First-principles data

With GGA-PBEsol, we obtain for an Ag-for-Au substitution (site 2 of 3) in YPd4Au3 (Pmma, No. 51) (substituted fraction x = 1/12) a substitution energy of 0.34 eV.